Calculated properties

DFT (r2SCAN) predicts that higher manganese silicide Mn4Si7 (uniaxial strain ∥ [001]: +1.6%, transverse dimensions constant) (remark: without LO-TO splitting) has a top optical phonon of 538 cm⁻¹. hybrid DFT (HSE06) predicts that monoclinic PtSi2O4 [P21/c, monoclinic] (uniaxial strain ∥ [100]: -3%, transverse dimensions constant) has a theoretical band gap of 2.1 eV.